Simulation summary

cyclo[CH(SiI<sub>2</sub>)CHCHCHCH]* → (Cp)* + SiI<sub>2</sub>* on the Ni/Si-terminated NiSi(010) surface (axes b < a < c)
functional: harmonic transition-state theory on optB88-vdW//rev-vdW-DF2
remark: the same calculation in rev-vdW-DF2 missed its lab check on barriers; the barrier may be far too high, as the path may not begin at the reactant's lowest pose
log₁₀(k_−1/s⁻¹), reverse step, per site with θ = 1 for each reacting adsorbate, T = 300 °C: 2.4

gaseous SiH(NMe2)3, name: tris(dimethylamino)silane (3DMAS)
functional: binary-encounter-Bethe (BEB) theory on G0W0 levels//ωB97X-D3(BJ)
remark: not checked against measurements
Maxwellian EII rate coefficient at kT_e = 2 eV: 1e-15 m³/s
Maxwellian EII rate coefficient at kT_e = 3 eV: 6.9e-15 m³/s
Maxwellian EII rate coefficient at kT_e = 5 eV: 4.1e-14 m³/s
Maxwellian EII rate coefficient at kT_e = 10 eV: 2.1e-13 m³/s

HF-assisted H<sub>2</sub>O<sub>2</sub> oxidation of the Si-Si bond of the Si model cluster SiH<sub>2</sub>(OH)-SiH<sub>3</sub> in aqueous solution, 1 mol dm⁻³ preassociated etchant, 3 further water molecules treated explicitly, oxidation in more than one elementary step
functional: PBE0-D3(BJ)/SMD//B3LYP-D4
remark: this method missed its lab check
free energy of the pre-reaction complex with respect to the isolated reactants at 25 °C: 11.4 kJ mol⁻¹
ΔG‡(TS1) relative to separated reactants (Si–O formation + 5 H transfers, 25 °C): 58.5 kJ mol⁻¹
Gibbs free energy of the intermediate (adduct) relative to the separated reactants at 25 °C: 40.9 kJ mol⁻¹
relative Gibbs energy of TS2 at 25 °C (forming Si–O, breaking Si–Si and O–O, 2 H transfers, separated reactants = 0): 83.8 kJ mol⁻¹
relative Gibbs energy of the post-reaction complex (25 °C, separated reactants as zero): -499.2 kJ mol⁻¹

zinc blende Si<sub>0.5</sub>Ge<sub>0.5</sub> [F-43m, No. 216], Mn<sub>Si</sub>, an ordered alloy, charge 0, spin 3/2, about C3v symmetry, nucleus: Ge with 3 Si at 2.37 to 2.40 Å and 1 Mn at 2.51 Å, 2.51 Å from the atom with the most spin, mean of 3 alike
functional: PBEsol on HSE06 geometries
remark: may be spin-contaminated; sensitive to the k-mesh; the isotropic part lacks core polarization
isotropic hyperfine coupling A<sub>iso</sub> of the ⁷³Ge nucleus: 10.8 MHz
anisotropic ⁷³Ge hyperfine coupling constant b (A∥ = a + 2b): 2.03 MHz

the gas-phase protolysis NbCl2F3 + HCl → NbCl3F2 + HF
functional: CCSD(T)//ωB97X-D3(BJ)
remark: the same calculation in ωB97M-V missed its lab check on activation energies; its basis overbinds saddles with such heavy atoms, so the barrier is probably too low
ΔH‡ (298 K, singlet path, vs. separated reactants): 22.8 kJ mol⁻¹

bare Co(0001) surface, surface Co atom (bonded to 9 Co, and to N of the adsorbate; 0.1 Å above the adsorbate-free surface's top heavy atom; one of 3 alike) beside the adsorbed product of the step Ti(NMe2)4 → Ti(NMe2)3* + NMe2*, surface concentration Γ = 1.19 nm⁻²
functional: RPBE ΔSCF on r2SCAN+rVV10 geometries
remark: its lab check passed, but had no case like this; its calibration, in a metal, may not carry over; the product may have lower forms; about the mean of a spin-split line
Co 2p3/2 core-level binding energy relative to E<sub>F</sub> (calibrated against one experimental peak): 778.20 eV

α-Al<sub>2</sub>O<sub>3</sub> [R-3c, No. 167], F<sub>O</sub>–La<sub>Al</sub>, energetically preferred configuration in each charge state
functional: DFT (r2SCAN)
remark: not checked against measurements
lowest principal elastic dipole moment at charge -1 and E<sub>F</sub> = E<sub>v</sub> (positive sign: defect expands the lattice): 15.5 eV
middle principal elastic dipole moment at charge -1, Fermi level at VBM (sign convention: positive expands the crystal): 45.0 eV
P<sub>max</sub>(q = -1, E<sub>F</sub> = E<sub>VBM</sub>), largest eigenvalue of the elastic dipole tensor (positive = expansion): 47.2 eV

bixbyite In2O3 [Ia-3], C on O's site next to Ga on In's site, charge +3, spin 1/2, on the In site with 6 O at a mean 2.19 Å, about C1 symmetry, nucleus: In with 5 O at 2.09 to 2.20 Å, with the most spin
functional: PBEsol on HSE06 geometries
remark: probably depends on the cell's size
e²Qq/h of ¹¹⁵In: 197 MHz
N↑ − N↓ in the atom's Voronoi cell: 0.045 electrons